We ran r²SCAN on H migration by the interstitial mechanism in Ta4N3 (space group I4/mmm) (at the highest saddle for diffusion within the (001) plane, H next to 2 Ta and 1 N) and found that its ħω of H (softer of two modes perpendicular to the path, fixed host) is 144 meV and its energy ħω of the higher of the two H modes transverse to the diffusion path (frozen lattice) is 294 meV.